According to WC, tetragonal Al4ScY5 (110) (space group P4/mmm) (d_slab = 7.5 Å) (remark: doubtful: it includes the strain energy of another functional's geometry) has a γ_surf of 1.31 J/m². At the optB86b-vdW level, the (110) surface of PtGaGe (space group F-43m) (10.5 Å film) (remark: doubtful: it includes the strain energy of another functional's geometry) shows a γ_surf of 1.14 J/m². According to MACE-MPA-0 (machine-learned potential), orthorhombic MoPAs (010) (space group Cmc2_1) (d_slab = 22.9 Å) has a γ_surf of 0.79 J/m². At the PET-OMat-S (machine-learned potential) level, tetragonal NiPtFe2 (100) (space group I-4m2) (d_slab = 7.3 Å) shows a γ_surf of 2.21 J/m².